Calculations on NiSi (Pnma) (Si-rich by 0.2 at.%) with RPBE + dilute-defect thermodynamics (remark: the same calculation in r2SCAN missed its lab check on diffusion in compounds; a lower path may exist) yield an effective activation energy at 300 °C of diffusion by the Ni vacancy, formation plus migration (along c) of 2.39 eV, an effective activation energy at 300 °C of diffusion by the Ni antisite-vacancy pair, formation plus migration (along c) of 7.66 eV, an effective activation energy at 300 °C of diffusion by the Si antisite-vacancy pair, formation plus migration (along c) of 1.99 eV and an effective activation energy at 300 °C of diffusion by the divacancy, formation plus migration (along c) of 3.09 eV.